DFT results

r2SCAN on r2SCAN+rVV10 geometries predicts that an N atom (bonded to 2 C and Sn, and to Hf of the surface; one of 2 alike) of intact adsorbed Sn(NMe2)4 on fluorinated monoclinic HfO2(-111), with 18.3 F per nm² (coverage 0.76 per nm²) (remark: the surface is metastable, as it has a lower form; a bond of the surface opens) has a ground-state QTAIM charge of N of -1.25 e, a net Bader charge of the core-ionized nitrogen atom, core-hole charge included of -1.19 e, a change in adsorbate Bader electron population from the ground state to the core-hole state (overestimates electron transfer) of 0.14 and a peak-to-peak variation of the initial-state nitrogen 1s shift among like atoms of 0.06 eV.

r2SCAN meta-GGA gives Be on Ga's site next to In on Ga's site in wurtzite GaN (P63mc) (charge -1, atom: N with 1 Be at 1.78 Å, 2 Ga at 1.92 to 1.93 Å and 1 In at 2.09 Å, 1.8 Å from the defect) a N Bader charge q (ground state) of -1.71 e and a defect-induced change in the Bader charge on nitrogen of -0.10 e.

r2SCAN on r2SCAN+rVV10 geometries predicts that an N atom (in C10H29N5Ta; bonded to 2 C and Ta; N-C 1.45 to 1.46 Å, N-Ta 1.99 Å) of reacted Ta(NMe2)5 (split into C8H23N4Ta (on N and Si), H (on N) and C2H6N (on Si)) on clean (0001) surface of β-Si₃N₄ (adsorption density 0.67 nm⁻²) (remark: the surface is metastable, as it has a lower form; other products may be lower) has a ground-state QTAIM charge of N of -1.20 e, a net Bader charge of the core-ionized nitrogen atom, core-hole charge included of -1.16 e and a change in adsorbate Bader electron population from the ground state to the core-hole state (overestimates electron transfer) of 0.22.

r2SCAN meta-GGA gives an added N atom (bonded to 1 Si at 1.67 Å and 1 Ti at 1.72 Å with an angle of 157°; 2.1 Å into the amorphous SiO2 from the electrode's outer plane) at N on O's site (2.1 Å into the amorphous SiO2 from the electrode's outer plane) in a stack of amorphous HfO₂/amorphous SiO₂ stack sandwiched between TiN(001) electrodes with 1.7 additional oxygen atoms/nm² (remark: one small model of the interface; the stack has a lower, rebuilt form) a ground-state QTAIM charge of N of -1.69 e and an electron gain on the core-hole atom in bands within about 1 eV of the Fermi level of -0.01.